Computed values

InAlN2 [R-3m], neutral In-on-Al antisite, 28-atom cell, from the pure elements | LDA (remark: doubtful: it includes the strain energy of another functional's geometry) | energy of formation: 3.16 eV
hexagonal lanthanum oxide [No. 164], V<sub>O</sub><sup>0</sup> (4-fold site), 30-site supercell, μ_O at the O-rich limit | RPBE (remark: doubtful: it includes the strain energy of another functional's geometry) | energy of formation: 6.36 eV
Sn<sub>3</sub>Si<sub>2</sub> [No. 166], V<sub>Sn</sub><sup>0</sup> (site 3 of 3), 30-site supercell, μ_Sn at the Sn-rich limit | PBE | energy of formation: 1.18 eV
TiSnSe4 [P-3m1], neutral Ti-on-Sn antisite, 24-atom cell, from the pure elements | SevenNet-l3i5 (machine-learned potential) (remark: doubtful: it includes the strain energy of another functional's geometry) | energy of formation: -2.73 eV